{"formula": "PtSn(10-11) (P63/mmc)/lead titanate (100) (P4mm)", "xc": "r2SCAN+rVV10", "minimum distance across the interface d_min [Å]": 2.16, "interface dipole potential [eV]": 0.890}
{"formula": "titanium nitride (001) in contact with δ-MoN-type molybdenum mononitride (10−11)", "xc": "r2SCAN+rVV10", "work of separation [J m-2]": 2.69, "effective work of adhesion min(W_sep, 2γ_metal) [J m-2]": 2.69, "contact angle (CA) [°]": 59.3, "vertical distance across the interface [Å]": 1.90}
{"formula": "La3Au on amorphous SiO2", "xc": "r2SCAN", "remark": "a learned potential made the glass", "effective workfunction Φ_eff [eV]": 3.15, "metal work function after separation from the dielectric [eV]": 2.65}
{"formula": "a-Sr0.5Ta0.5O1.5N0.17 in contact with 4H-SiC", "xc": "dielectric-dependent PBE0", "remark": "a learned potential made the glass", "calculated Eg of the dielectric [eV]": 5.61}
{"formula": "P63/mmc Ti2AlN(0001) on Pnma SrNbO3(100)", "xc": "r2SCAN+rVV10", "work of separation [J m-2]": 3.02, "minimum distance across the interface d_min [Å]": 1.99, "contact potential difference Φ(film) − Φ(substrate) [eV]": 1.99}
{"formula": "bismuth(0001) (R-3m)/barium magnesium fluoride (010) (Cmc21)", "xc": "r2SCAN+rVV10", "minimum distance across the interface d_min [Å]": 3.39, "interface dipole potential [eV]": 0.0736}
{"formula": "platinum(111) in contact with M′-fergusonite-type yttrium tantalate (−111)", "xc": "r2SCAN+rVV10 with HSE06 band edges", "n-SBH [eV]": 2.62}
{"formula": "InZnAsTe", "sg": "#160", "xc": "r2SCAN", "heat of formation [eV per atom]": -0.5}
{"formula": "tin(110) (I41/amd)/Gd2BiO2(101) (I4/mmm), lattice match 3", "xc": "r2SCAN+rVV10", "work of separation [J m-2]": 0.947, "minimum distance across the interface d_min [Å]": 2.18, "contact potential difference Φ(film) − Φ(substrate) [eV]": 2.18}
{"formula": "Pbcn W2C(101) on R-3m Pt3Te4(0001)", "xc": "r2SCAN+rVV10", "work of separation [J m-2]": 2.21, "minimum distance across the interface d_min [Å]": 2.64, "contact potential difference Φ(film) − Φ(substrate) [eV]": -0.498}
{"formula": "zirconium diselenide (0001) (P-3m1)/cobalt(II) fluoride (100) (P42/mnm)", "xc": "r2SCAN+rVV10", "work of separation [J m-2]": 0.256, "minimum distance across the interface d_min [Å]": 3.07, "interface dipole potential [eV]": -0.235}
{"formula": "SnSb2Te4/platinum ditelluride bilayer", "xc": "r2SCAN+rVV10", "interlayer binding energy [meV/Å²]": 15.5, "d_interlayer [Å]": 3.62, "interface dipole energy [eV]": 0.0124}
{"formula": "Pnma Ir2Si(010) on Fm-3m Cu(100)", "xc": "r2SCAN+rVV10", "work of separation [J m-2]": 4.18, "minimum distance across the interface d_min [Å]": 2.48, "contact potential difference Φ(film) − Φ(substrate) [eV]": 0.687}
{"formula": "silver(111) (Fm-3m)/rubidium oxide (111) (Fm-3m)", "xc": "r2SCAN+rVV10", "minimum distance across the interface d_min [Å]": 3.36, "interface dipole potential [eV]": 2.87}
{"formula": "L21 InAu2Sc", "xc": "r2SCAN", "elastic shear modulus [GPa]": 25, "elastic modulus [GPa]": 71}
{"formula": "gold(110) (Fm-3m)/BaPdS2(110) (Cmcm)", "xc": "r2SCAN+rVV10", "minimum distance across the interface d_min [Å]": 2.45, "interface dipole potential [eV]": 2.02}
{"formula": "aluminum phosphide (110) (F-43m)/carbon(110) (Fd-3m)", "xc": "r2SCAN+rVV10", "minimum distance across the interface d_min [Å]": 1.82}
{"formula": "yttrium dihydride (111) (Fm-3m)/copper(111) (Fm-3m)", "xc": "r2SCAN+rVV10", "work of separation [J m-2]": 2.10, "minimum distance across the interface d_min [Å]": 1.80, "contact potential difference Φ(film) − Φ(substrate) [eV]": -2.06}
{"formula": "amorphous SiO2/HfO2 gate stack with ZrO_x dipole layer", "xc": "r2SCAN", "remark": "a learned potential made the glass", "additional thickness [Å]": 2.63, "relative energy per cation (crystalline oxide = 0) [eV]": 0.368}
{"formula": "PtSSe on WSi2N4", "xc": "HSE06 with r2SCAN's spin-orbit shift", "calculated bandgap of the bottom layer [eV]": 2.73, "calculated bandgap of the top layer [eV]": 2.11}
{"formula": "BaMg2P2(10-11) (P-3m1)/Ag3AsSe3(11-20) (R3c), lattice match 2", "xc": "r2SCAN+rVV10 with HSE06 band edges", "Ev(film) - Ev(substrate) [eV]": -0.397, "Ec(film) - Ec(substrate) [eV]": 0.0126}
{"formula": "PtSSe/MoxW1−xSe2 (x = 0.75) bilayer", "xc": "r2SCAN+rVV10 with HSE06 band edges", "Ec(top layer) - Ec(bottom layer) [eV]": -0.117}
{"formula": "a-Hf2Y2O7 in contact with 4H-SiC", "xc": "r2SCAN", "remark": "a learned potential made the glass", "density of the dielectric [g/cm^3]": 7.04, "insulator ε∞": 3.93}
{"formula": "TmMg(110) (Pm-3m)/Bi2GeTe4(0001) (R-3m)", "xc": "r2SCAN+rVV10", "remark": "this method failed a lab check: work of separation", "work of separation [J m-2]": 1.79}
{"formula": "ZrNCl on GeI2", "xc": "HSE06 with r2SCAN's spin-orbit shift", "calculated bandgap of the bottom layer [eV]": 2.66, "calculated bandgap of the top layer [eV]": 2.88}
{"formula": "titanium nitride (100) (Fm-3m)/silver aluminum selenide (101) (I-42d) interface", "xc": "r2SCAN+rVV10 with HSE06 band edges", "remark": "this method failed a lab check: a barrier's change between two metals on one substrate", "n-SBH [eV]": 0.681, "p-SBH [eV]": 1.63}
{"formula": "Pt3Ir/a-ZrO2", "xc": "r2SCAN", "remark": "a learned potential made the glass", "metal work function after separation from the dielectric [eV]": 5.33, "work of separation W_sep without relaxation [J m-2]": 1.57}
{"formula": "In5P3S3", "sg": "Pmm2", "xc": "an estimate of the branch point (r2SCAN+rVV10)", "E_CNL − EV [eV]": 0.60}
{"formula": "chromium tribromide (0001) (R-3)/cesium hexafluorogermanate (111) (Fm-3m)", "xc": "r2SCAN+rVV10", "work of separation [J m-2]": 0.182, "minimum distance across the interface d_min [Å]": 3.41, "interface dipole potential [eV]": 0.229}
{"formula": "copper(001) in contact with X2 oxyorthosilicate-type yttrium orthosilicate (001)", "xc": "r2SCAN+rVV10", "vertical distance across the interface [Å]": 2.14}
{"formula": "YGe(001) (Cmcm)/strontium carbonate (100) (Pnma)", "xc": "r2SCAN+rVV10", "minimum distance across the interface d_min [Å]": 2.28, "interface dipole potential [eV]": 0.994}
{"formula": "gallium(001) (Cmce)/hafnium triselenide (001) (P21/m)", "xc": "r2SCAN+rVV10", "remark": "this method failed a lab check: work of separation", "work of separation [J m-2]": 0.744}